We ran rVV10 on C22H12S2 (P21) and found that its direction-averaged hole mass m_h (harmonic mean) is 2.024 m0.

We ran PBEsol on NiCo4Rh3 (Pmm2, no. 25) and found that its net magnetization is 1.10 Bohr magnetons per atom.

When BiAu2Ba4P (Pmmm, no. 47) (under +3.38% shear between [001] and [010]) is calculated with r²SCAN, the computed band-gap energy is 0.36 eV.

When Al4InPSb4 (I-4, no. 82) (P = 1.5 GPa) is calculated with HSE06, the computed band-gap energy is 1.75 eV.